Formula; Symmetry; System; Method; Remark; Result; lab value
Ga2Ni5Pt2; C2/m, no. 12; -; BEEF-vdW; doubtful: it includes the strain energy of another functional's geometry; heat of formation -0.25 eV per atom; -
ZnCuTi4(110) surface; P4/mmm, no. 123; 6.2 Å film; optPBE-vdW; -; near-Fermi-level density of states (DOS, window half-width ≈ 0.2 eV) 1.756 states/eV per atom; -
Cr2MgTe4; Fd-3m, no. 227; neutral Cu(i) defect, 28-atom cell; PBEsol; doubtful: the moment doesn't fit the electron count, so bands are partly filled on this k-mesh; "total spin magnetic moment of the cell 24.89 Bohr magnetons; largest atomic spin magnetic moment 3.160 Bohr magnetons"; -
cubic potassium hexafluorogermanate(110) surface; -; 11.6 Å film; WC; -; computed energy band gap 6.28 eV; -
ordered Sn0.0625Ge0.1875Si0.75; Cm, no. 8; neutral V(Si) defect (site 3 of 12), 48-atom cell, from the pure elements; BEEF-vdW; doubtful: it includes the strain energy of another functional's geometry; formation energy E_f 3.05 eV; -
KUO3; Pm-3m; Mo substituting for U, 1 in 7; HLE16; -; "total spin magnetic moment of the cell 7 Bohr magnetons; largest atomic spin magnetic moment 1.500 Bohr magnetons"; -
Ta2CN; Cmc21; (110) surface, 4.1 Å film; PBEsol; -; work function φ 3.24 eV; -
dimolybdenum carbide(11-20) surface; R-3m, no. 166; 8.9 Å film; r²SCAN; -; work function φ 3.99 eV; Mo2C (phase not stated): work function 4.74 eV
ZnNi2Co; R-3m, no. 166; -; MACE-MPA-0 (machine-learned potential); -; "elastic constant C44 69.23 GPa; isotropic Poisson ratio (VRH) 0.306; speed of sound (longitudinal, polycrystalline) 5.652 km/s; transverse elastic wave velocity in the polycrystal 2.986 km/s; elastic Debye temperature θ_D 439.3 K"; -
MoW2Nb2; Fmm2, no. 42; -; PBEsol; -; near-Fermi-level density of states (DOS, window half-width ≈ 0.2 eV) 0.534 states/eV per atom; -
IrV2C(11-20) surface; R3m, no. 160; 7.1 Å film; HSEsol; -; computed energy band gap 0.00 eV; -
Hf3PTe3; P21/m; -; PBEsol; -; "near-Fermi-level density of states (DOS, window half-width ≈ 0.4 eV) 0.378 states/eV per atom; Hill shear modulus 45.40 GPa; aggregate Young's modulus Y (VRH) 110.8 GPa; isotropic Poisson ratio (VRH) 0.220; speed of sound (longitudinal, polycrystalline) 3.648 km/s; transverse elastic wave velocity in the polycrystal 2.186 km/s"; -
ZnLiCl3; Cmc21, no. 36; atomically thin sheet, 2 layers; vdW-DF3-opt2; -; ionization potential (IP) 7.93 eV; -
MoPd5; P-62m; (10-10) surface, 12.4 Å film; N12; -; near-Fermi-level density of states (DOS, window half-width ≈ 0.2 eV) 1.020 states/eV per atom; -
beta-AuTi3; Pm-3n, no. 223; Cd(Au) defect, 1 in 16; PBEsol; -; near-Fermi-level density of states (DOS, window half-width ≈ 0.4 eV) 1.044 states/eV per atom; -
K2CuIrH6; P-3m1; (11-20) surface, 11.3 Å film; HSE06; -; ionization potential (IP) 4.28 eV; -
AlZn2Ca5; Fmmm, no. 69; neutral Al(Zn) defect, 32-atom cell, from the pure elements; optB88-vdW; doubtful: it includes the strain energy of another functional's geometry; formation energy E_f -0.09 eV; -
UPS(100) surface; P4/nmm, no. 129; 3.7 Å film; LDA+SOC; -; work function φ 4.51 eV; -
Cd4MgS3TeSe; Cm; -; HSE06; -; computed energy band gap 1.82 eV; -
MnZr2Hf3; Cmmm, no. 65; -; r²SCAN; -; near-Fermi-level density of states (DOS, window half-width ≈ 0.2 eV) 0.563 states/eV per atom; -
CsIF6; R-3; Cl substituting for F, 1 in 18; LDA; doubtful: it includes the strain energy of another functional's geometry; substitution energy E_sub 2.13 eV; -
K2S2O5; P21/m; -; HSE12s; -; "computed largest spacing between adjacent energy levels near the Fermi level 5.148 eV; computed energy separation between the highest filled and lowest empty states 5.148 eV"; -
orthorhombic copper germanate; -; Bi(Ge) defect, 12.5% Bi; PBEsol+DMFT; not the ground state; "maximum PM-phase persistent d-shell moment 0.887 Bohr magnetons; largest unscreened (instantaneous) d-shell local moment 0.953 Bohr magnetons"; -
BiSF; P63mc; (11-20) surface, 4.0 Å film; HSE06; -; computed direct gap E_g,dir 3.420 eV; -
GeBi4Te7; P-3m1, no. 164; Se(Te) defect (site 3 of 4), 1 in 21; r2SCAN+rVV10; -; substitution energy E_sub -0.18 eV; -
IrGeSe; P-1, no. 2; -; BEEF-vdW; -; "computed largest spacing between adjacent energy levels near the Fermi level 0.800 eV; computed energy separation between the highest filled and lowest empty states 0.800 eV"; -
Sc4Au2AgGa; R-3m; neutral Ga-on-Ag antisite, 32-atom cell, from the pure elements; rev-vdW-DF2; doubtful: it includes the strain energy of another functional's geometry; formation energy E_f -0.57 eV; -
ScSeS(001) surface; C2/m, no. 12; 15.1 Å film; HSEsol; -; ionization potential (IP) 5.64 eV; -
CaRh2; Fd-3m; Cd substituting for Ca, 1 in 8; r²SCAN; doubtful; substitution energy E_sub 1.18 eV; -
Pt2MoSi3; Pmc21, no. 26; Ag(Pt) defect (10-fold site), 1 in 8; LDA; -; near-Fermi-level density of states (DOS, window half-width ≈ 0.4 eV) 0.257 states/eV per atom; -
GaCo3; -; (100)-oriented film, about 7 Å thick, with In for the outermost Ga; r²SCAN; -; total magnetic moment per atom 1.30 μB per atom; -
TlFe2S2(100) surface; I4/mmm, no. 139; 7.3 Å film; HSE06; -; computed energy band gap 0.00 eV; -